| crystal | case | method | remark | result |
|---|---|---|---|---|
| H interstitial near the Al2O3/GaN(0001) interface | in GaN, 0.8 Å from interface 2 on its N face (000-1) facing Al2O3, relaxed with 1 N bond(s) at charge +1 and 3 Al bond(s) at charge -1 | hybrid DFT (HSE06) | one site in one model; the H stays a proton, with its electrons on the stack's own atoms | total spin magnetic moment (q = 0) 1 Bohr magnetons; d_min of the H atom (bond to N, q = 0) 1.033 Å; IAO charge of the H atom, charge state 0 0.21 e; maximum on-site spin moment from Hirshfeld partitioning, on Ga, charge state 0 0.31 Bohr magnetons |
| Mn at the Σ9 (221)[1-10] symmetric tilt grain boundary in fcc Cu | substitutional solute on the Cu site, 1.3 atoms nm⁻² | PBEsol + Landauer transport | the same calculation in r2SCAN missed its lab check on pure metals' clean boundaries; the functionals differ widely on the added resistance; what a magnetic solute adds depends strongly on the functional; may not be converged | spin-up specific resistance 0.498 fΩ m²; spin-down specific resistance 0.624 fΩ m² |